Hf2WO6F2 [Cmm2, #35], H interstitial defect by derived from HSE06, and from the study of a defect (r²SCAN, against HSE06's band edges, with one trapped carrier's self-interaction removed), and from the study of a defect (r²SCAN, against HSE06's band edges) -> defect formation energy of hydrogen in the +1 charge state at the hydrogen donor transition level 0.35 eV
barium trititanate [C2/c, #15], H interstitial defect by derived from HSE06, and from the study of a defect (r²SCAN, against HSE06's band edges, with one trapped carrier's self-interaction removed), and from the study of a defect (r²SCAN, against HSE06's band edges) -> defect formation energy of hydrogen in the +1 charge state at the hydrogen donor transition level 1.26 eV